Computed values

When Nb4Re in #166 is calculated with r²SCAN, the mean Bader charge (Nb) is 0.41 e and the mean Bader charge (Re) is -1.62 e.
When Y2IrPt3Si4 in P-4m2 is calculated with r²SCAN, the mean Bader charge (Y) is 1.80 e, the mean Bader charge (Ir) is -1.38 e, the mean Bader charge (Pt) is -2.07 e and the mean Bader charge (Si) is 0.99 e.
When Mg2Ag3Zn in Cmmm is calculated with r²SCAN, the mean Bader charge (Mg) is 1.56 e, the mean Bader charge (Ag) is -1.11 e and the mean Bader charge (Zn) is 0.20 e.
We ran r²SCAN on InTaO4 in Cmmm and found that its mean Bader charge (In) is 2.04 e, its mean Bader charge (Ta) is 3.05 e and its mean Bader charge (O) is -1.27 e.
We ran r²SCAN on Ca8NiAu2 in #12 and found that its mean Bader charge (Ca) is 0.98 e, its mean Bader charge (Ni) is -2.40 e and its mean Bader charge (Au) is -2.74 e.
We ran r²SCAN+rVV10 on Rb2TlPuSe4 in #10 and found that its mean Bader charge (Rb) is 0.79 e, its mean Bader charge (Tl) is 0.74 e, its mean Bader charge (Pu) is 1.81 e and its mean Bader charge (Se) is -1.03 e.
When CdPa2O6 in #71 is calculated with r²SCAN, the mean Bader charge (Cd) is 1.42 e, the mean Bader charge (Pa) is 2.99 e and the mean Bader charge (O) is -1.23 e.
We ran r²SCAN+U on Rb2Pu3O8(SeO3)2 in #2 and found that its mean Bader charge (Rb) is 0.91 e, its mean Bader charge (Pu) is 2.76 e, its mean Bader charge (Se) is 2.06 e and its mean Bader charge (O) is -1.02 e.